DFT results

[r2SCAN] WMnLa3O6S3 [#176]: absolute value of the nuclear quadrupole coupling constant of oxygen = 2.33 MHz, frequency of the uppermost O NQR line = 0.630 MHz, main component Vzz of the EFG tensor at S = 9.95 ×10²¹ V/m², asymmetry parameter η of the S EFG tensor = 0.27, absolute value of the nuclear quadrupole coupling constant of sulfur = 16.7 MHz, frequency of the uppermost S NQR line = 8.44 MHz